Simulation summary

HSE06 gives ScAlGe [Cmcm, no. 63] (r2SCAN structure, axes a < c < b) an average carrier speed at the Fermi level of 7.64 ×10⁵ m/s.

HSE06 predicts that B2 RhZn (r2SCAN structure) has an average carrier speed at the Fermi level of 9.63 ×10⁵ m/s.

LAK predicts that LiYGa4 [P-6m2, no. 187] (r2SCAN structure) has an average carrier speed at the Fermi level of 6.23 ×10⁵ m/s.

r2SCAN+SOC predicts that ZrGe2 [Cmcm, no. 63] (r2SCAN structure, axes c < a < b) has an average carrier speed at the Fermi level of 6.25 ×10⁵ m/s.

GGA-PBEsol predicts that Hf4CuSi4 [C2/m, no. 12] (r2SCAN structure, axes b < c < a) has an average carrier speed at the Fermi level of 4.51 ×10⁵ m/s.

r2SCAN+SOC predicts that LuNi2Al3 [P6/mmm, no. 191] (r2SCAN structure) has an average carrier speed at the Fermi level of 5.71 ×10⁵ m/s.

HSE06 predicts that Mg3Au [P63cm, no. 185] (r2SCAN structure) has an average carrier speed at the Fermi level of 10.6 ×10⁵ m/s.

r²SCAN predicts that C11b Ti2Pd (r2SCAN structure) has an average carrier speed at the Fermi level of 4.82 ×10⁵ m/s.

HSE06 predicts that Ca2Pd2Ga [C2/c, no. 15] (r2SCAN structure, axes b < c < a) has an average carrier speed at the Fermi level of 7.06 ×10⁵ m/s.

HSE06 predicts that BaSn [Cmcm, no. 63] (r2SCAN structure, axes c < a < b) has an average carrier speed at the Fermi level of 5.18 ×10⁵ m/s.

LAK predicts that Mg3Pd [P63/mmc, no. 194] (r2SCAN structure) has an average carrier speed at the Fermi level of 9.41 ×10⁵ m/s.

LAK gives Lu5Ge3C [P63/mcm] (r2SCAN structure) an average carrier speed at the Fermi level of 2.95 ×10⁵ m/s.

r²SCAN gives BaGaGe [P63/mmc] (r2SCAN structure) an average carrier speed at the Fermi level of 4.92 ×10⁵ m/s.

r²SCAN gives α-Ti (r2SCAN structure) (remark: the lattice has imaginary phonons at 295 K in one or more functionals) an average carrier speed at the Fermi level of 3.73 ×10⁵ m/s.

r²SCAN gives Sc2Ir5SiB2 [P4/mbm, no. 127] (r2SCAN structure) an average carrier speed at the Fermi level of 5.17 ×10⁵ m/s.

r²SCAN predicts that Mg2TiIr5B2 [P4/mbm] (r2SCAN structure) has an average carrier speed at the Fermi level of 6.52 ×10⁵ m/s.